Computed values

compound; system; theory; remark; result
methylated amorphous SiO2 (a model of SiOCH), with 2.8 Si-CH3 and 1.4 OH per nm², carrying the product of O-H* + Ru(dmpd)2 → O-Ru(dmpd)* + Hdmpd; reaction Ru(dmpd)* + H2 → RuH* + Hdmpd, 1.45 nm² cell, gas at 10 Pa; transition-state theory on ωB97M-V//r2SCAN+rVV10; "not checked against measurements; a spin crossing wasn't calculated; one patch of a glass that a learned potential made; the precursor's own reaction is doubtful; the slab may have a lower form"; "k_B T² d ln k/dT for the reaction from the adsorbed state at 250 °C 0.40 eV; base-10 logarithm of the unimolecular rate constant from the adsorbed state in s⁻¹ at 250 °C 8.6; common logarithm of the rate coefficient for the reverse process (per second) at 250 °C 11.6; log10 of the site-normalized forward reaction rate in s⁻¹ at 250 °C, treating the reaction as irreversible 3.1"
bare Cu(111); "reaction Ru(tmm)(CO)3 → Ru(CO)3* + tmm* (Ru(tmm)(CO)3 = tricarbonyl(trimethylenemethane)ruthenium) at a full inhibitor layer of butanoic acid (bound by nPrCOOH → C4H7O2* + ½ H2; 6.1 per nm²), less one molecule per cell,, 1.48 nm² cell, gas at 10 Pa"; transition-state theory on rev-vdW-DF2//r2SCAN+rVV10; "not checked against measurements; an unconfirmed saddle; the inhibitors move aside, over an unknown barrier; with estimated vibrations"; "k_B T² d ln k/dT for the reaction from the adsorbed state at 250 °C 2.42 eV; base-10 logarithm of the unimolecular rate constant from the adsorbed state in s⁻¹ at 250 °C -10.0; common logarithm of the rate coefficient for the reverse process (per second) at 250 °C 5.2; log10 of the site-normalized forward reaction rate in s⁻¹ at 250 °C, treating the reaction as irreversible -21.4"
Si0.5Ge0.5(100)-(2×1), with one H on each dimer atom; reaction Si-H* + RuO4 → Si-(RuO4·H)*, 1.22 nm² cell, gas at 10 Pa; transition-state theory on HSE06-D3(BJ)//r2SCAN+rVV10; "r2SCAN+rVV10 missed its lab check on sticking probabilities; a lower, reacted state exists; its electronic state is in doubt; one random arrangement of the alloy"; "k_B T² d ln k/dT for the reaction from the adsorbed state at 250 °C 0.08 eV; base-10 logarithm of the unimolecular rate constant from the adsorbed state in s⁻¹ at 250 °C 11.6; common logarithm of the rate coefficient for the reverse process (per second) at 250 °C -17.9; log10 of the reaction probability at 250 °C -0.7"
amorphous MoO3 with 4.1 OH per nm² (a model of molybdenum's native oxide), carrying the product of O-H* + Ru(tmm)(CO)3 → O-Ru(CO)3(tmm·H)*; reaction Ru(CO)3(tmm·H)* + H2 → RuH(CO)3* + tmm·H2, 1.46 nm² cell, gas at 10 Pa; transition-state theory on rev-vdW-DF2//r2SCAN+rVV10; "not checked against measurements; one patch of a glass that a learned potential made"; "k_B T² d ln k/dT for the reaction from the adsorbed state at 250 °C 1.37 eV; base-10 logarithm of the unimolecular rate constant from the adsorbed state in s⁻¹ at 250 °C -2.9; common logarithm of the rate coefficient for the reverse process (per second) at 250 °C -0.8; Arrhenius desorption energy E_des of the gaseous product, T = 250 °C 0.60 eV; log10 of the desorption rate constant of the gaseous product in s⁻¹ at 250 °C 11.4; log10 of the reaction probability at 250 °C -14.1"
clean distorted cubic-phase TaN(100); "reaction HfCpCl3 → C5H4Cl3Hf* + H* (by C-H scission, on the surface's metal atoms; HfCpCl3 = trichloro(cyclopentadienyl)hafnium), 1.54 nm² cell, gas at 10 Pa"; transition-state theory on r2SCAN+rVV10; "this method missed its lab check on sticking probabilities; its electronic state is in doubt; the ideal slab's distortion is peculiar to this cell; with estimated vibrations"; "k_B T² d ln k/dT for the reaction from the adsorbed state at 250 °C 1.01 eV; log10 of the attempt frequency for reaction from the adsorbed state in s⁻¹ at 250 °C 12.5; base-10 logarithm of the unimolecular rate constant from the adsorbed state in s⁻¹ at 250 °C 2.8"
Ru(0001), with a quarter layer of O in hcp hollows (2×2); "reaction HfCl4 → HfCl3* + Cl* at a full inhibitor layer of (dimethylamino)trimethylsilane (bound by SiMe3(NMe2) → SiC3H9* + C2H6N*; 1.1 per nm²), 1.76 nm² cell, gas at 10 Pa"; transition-state theory on optB88-vdW//r2SCAN+rVV10; "not checked against measurements; with estimated vibrations"; "k_B T² d ln k/dT for the reaction from the adsorbed state at 250 °C 0.33 eV; base-10 logarithm of the unimolecular rate constant from the adsorbed state in s⁻¹ at 250 °C 9.9; common logarithm of the rate coefficient for the reverse process (per second) at 250 °C 12.6; log10 of the site-normalized forward reaction rate in s⁻¹ at 250 °C, treating the reaction as irreversible 4.1"
amorphous Al2O3 with 7.2 F per nm²; "reaction [C6H6N]H* + Hf(NMe2)4 → [C6H6N]Hf(NMe2)3* + HNMe2 (Hf(NMe2)4 = tetrakis(dimethylamido)hafnium) at a full inhibitor layer of aniline (bound by aniline → aniline*; 0.9 per nm²), 1.11 nm² cell, gas at 10 Pa"; transition-state theory on ωB97M-V//r2SCAN+rVV10; "not checked against measurements; an unconfirmed saddle; one patch of a glass that a learned potential made; the slab has a lower form; with estimated vibrations"; "k_B T² d ln k/dT for the reaction from the adsorbed state at 250 °C 0.84 eV; base-10 logarithm of the unimolecular rate constant from the adsorbed state in s⁻¹ at 250 °C 5.0; common logarithm of the rate coefficient for the reverse process (per second) at 250 °C 5.3; log10 of the reaction probability at 250 °C -0.2"
(0001) surface of β-Si3N4 with 6.0 OH and 6.0 NH groups per square nanometre; "reaction O-H* + MoCl5 → O-MoCl4* + HCl at a full inhibitor layer of bis(dimethylamino)dimethylsilane (bound by SiMe2(NMe2)2 + H* → SiC4H12N* + C2H7N; 2.0 per nm²), 1.50 nm² cell, gas at 10 Pa"; transition-state theory on rev-vdW-DF2//r2SCAN+rVV10; "not checked against measurements; the slab has a lower form; with estimated vibrations"; "k_B T² d ln k/dT for the reaction from the adsorbed state at 400 °C 2.38 eV; base-10 logarithm of the unimolecular rate constant from the adsorbed state in s⁻¹ at 400 °C -5.6; log10 of the reaction probability at 400 °C -18.7"
bare Co(0001); "reaction MoCl5 → MoCl5* (between the inhibitors) at a full inhibitor layer of butanal (bound by butanal → C4H7O* + ½ H2; 6.1 per nm²), less one molecule per cell,, 1.47 nm² cell, gas at 10 Pa"; transition-state theory on rev-vdW-DF2//r2SCAN+rVV10; "not checked against measurements; from a constrained structure, not a true saddle; the adsorbed precursor is ionized, so this holds only at about one per cell; the inhibitors move aside, over an unknown barrier; the reference layer relaxed to a lower form; the top may be a constrained point on the way into the layer; with estimated vibrations"; "k_B T² d ln k/dT for the reaction from the adsorbed state at 400 °C 0.63 eV; base-10 logarithm of the unimolecular rate constant from the adsorbed state in s⁻¹ at 400 °C 7.8; log10 of the site-normalized forward reaction rate in s⁻¹ at 400 °C, treating the reaction as irreversible 2.0"
wurtzite CoO(0001) with 5.7 bridging OH per nm² (a model of cobalt's native oxide); "reaction Ru(tmm)(CO)3 → C7H5O3Ru* + H* (by C-H scission, and then H2O leaves to the gas; Ru(tmm)(CO)3 = tricarbonyl(trimethylenemethane)ruthenium) at a full inhibitor layer of (dimethylamino)trimethylsilane (bound by SiMe3(NMe2) + H* → SiC3H9* + C2H7N; 2.8 per nm²), less one molecule per cell,, 1.40 nm² cell, gas at 10 Pa"; transition-state theory on optB88-vdW//r2SCAN+rVV10; "not checked against measurements; this method nearly closes the oxide's gap; with estimated vibrations"; "k_B T² d ln k/dT for the reaction from the adsorbed state at 250 °C 1.15 eV; base-10 logarithm of the unimolecular rate constant from the adsorbed state in s⁻¹ at 250 °C 1.2; common logarithm of the rate coefficient for the reverse process (per second) at 250 °C 7.7; Arrhenius desorption energy E_des of the gaseous product, T = 250 °C 0.68 eV; log10 of the desorption rate constant of the gaseous product in s⁻¹ at 250 °C 10.2; log10 of the reaction probability at 250 °C -8.2"
clean platinum (111) surface; "reaction MoO2Cl2 → MoO2Cl* + Cl* at a full inhibitor layer of butylphosphonic acid (bound by BuPO3H2 → PC4H10O3* + ½ H2; 4.8 per nm²), less one molecule per cell,, 1.67 nm² cell, gas at 10 Pa"; transition-state theory on rev-vdW-DF2//r2SCAN+rVV10; "not checked against measurements; an unconfirmed saddle; the reference layer relaxed to a lower form; with estimated vibrations"; "k_B T² d ln k/dT for the reaction from the adsorbed state at 400 °C 0.81 eV; base-10 logarithm of the unimolecular rate constant from the adsorbed state in s⁻¹ at 400 °C 7.2; common logarithm of the rate coefficient for the reverse process (per second) at 400 °C 10.1; log10 of the site-normalized forward reaction rate in s⁻¹ at 400 °C, treating the reaction as irreversible 3.9"
amorphous HfO2 with 6.7 OH per nm²; "reaction O-H* + HfCl4 → O-HfCl3* + HCl at a full inhibitor layer of methanethiol (bound by MeSH + OH* → CH3S* + H2O; 3.3 per nm²), 1.19 nm² cell, gas at 10 Pa"; transition-state theory on r2SCAN+rVV10; "not checked against measurements; one patch of a glass that a learned potential made; with estimated vibrations"; "k_B T² d ln k/dT for the reaction from the adsorbed state at 250 °C 0.53 eV; log10 of the attempt frequency for reaction from the adsorbed state in s⁻¹ at 250 °C 13.1; base-10 logarithm of the unimolecular rate constant from the adsorbed state in s⁻¹ at 250 °C 8.0; common logarithm of the rate coefficient for the reverse process (per second) at 250 °C 6.6; Arrhenius desorption energy E_des of the gaseous product, T = 250 °C 0.37 eV; log10 of the prefactor of desorption of the gaseous product in s⁻¹ at 250 °C 14.2"
clean tungsten (110) surface; "reaction [C4H10O3P]H* + MoF6 → [C4H10O3P]MoF5* + HF at a full inhibitor layer of butylphosphonic acid (bound by BuPO3H2 → PC4H10O3* + ½ H2; 5.4 per nm²), 1.48 nm² cell, gas at 10 Pa"; transition-state theory on optB88-vdW//r2SCAN+rVV10; "not checked against measurements; an unconfirmed saddle; each molecule is taken to wait as the bound ion; its electronic state is in doubt; the adsorbed precursor is ionized, so this holds only at about one per cell; with estimated vibrations"; "k_B T² d ln k/dT for the reaction from the adsorbed state at 400 °C 1.09 eV; base-10 logarithm of the unimolecular rate constant from the adsorbed state in s⁻¹ at 400 °C 3.8"
Cu2O(100) with 5.6 bridging OH per nm² (a model of copper's native oxide), carrying the product of CoCp(CO)2 → C7H4CoO2* + H* (by C-H scission); reaction Co(CO)2(C5H4)* + H2 → Co(CO)(C5H4)(H2)* + CO (with the co-reactant's H-H bond parted), 1.43 nm² cell, gas at 10 Pa; transition-state theory on r2SCAN+rVV10; "not checked against measurements; a higher saddle may lie on the way; a spin crossing wasn't calculated; an approximate top, which may be no true saddle; its electronic state is in doubt; the precursor's own reaction is doubtful; with estimated vibrations"; "k_B T² d ln k/dT for the reaction from the adsorbed state at 250 °C 1.72 eV; log10 of the attempt frequency for reaction from the adsorbed state in s⁻¹ at 250 °C 12.1; base-10 logarithm of the unimolecular rate constant from the adsorbed state in s⁻¹ at 250 °C -4.4; common logarithm of the rate coefficient for the reverse process (per second) at 250 °C 3.8; log10 of the reaction probability at 250 °C -17.5"
amorphous WO3 with 4.1 × 10¹⁴ OH/cm² (model of W native oxide); "reaction O-H* + Ru(tmm)(CO)3 → O-Ru(CO)3(tmm·H)* (Ru(tmm)(CO)3 = tricarbonyl(trimethylenemethane)ruthenium) at a full inhibitor layer of 3-hexyne (bound by hexyne + H* → C6H11*; 2.7 per nm²), less one molecule per cell,, 1.46 nm² cell, gas at 10 Pa"; transition-state theory on r2SCAN+rVV10; "not checked against measurements; one patch of a glass that a learned potential made; with estimated vibrations"; "k_B T² d ln k/dT for the reaction from the adsorbed state at 250 °C 1.23 eV; log10 of the attempt frequency for reaction from the adsorbed state in s⁻¹ at 250 °C 13.0; base-10 logarithm of the unimolecular rate constant from the adsorbed state in s⁻¹ at 250 °C 1.1; common logarithm of the rate coefficient for the reverse process (per second) at 250 °C 7.0; log10 of the site-normalized forward reaction rate in s⁻¹ at 250 °C, treating the reaction as irreversible -6.4"
amorphous TiO2 with 4.1 OH per nm²; reaction Ru(acac)2(CO)2 → Ru(acac)(CO)2* + acac* (Ru(acac)2(CO)2 = bis(acetylacetonato)dicarbonylruthenium), 1.46 nm² cell, gas at 10 Pa; transition-state theory on r2SCAN+rVV10; "this method missed its lab check on sticking probabilities; a lower, reacted state exists; one patch of a glass that a learned potential made; the saddle may be that of another motion"; "k_B T² d ln k/dT for the reaction from the adsorbed state at 250 °C 0.62 eV; log10 of the attempt frequency for reaction from the adsorbed state in s⁻¹ at 250 °C 13.2; base-10 logarithm of the unimolecular rate constant from the adsorbed state in s⁻¹ at 250 °C 7.3; common logarithm of the rate coefficient for the reverse process (per second) at 250 °C 10.5; log10 of the site-normalized forward reaction rate in s⁻¹ at 250 °C, treating the reaction as irreversible 2.6"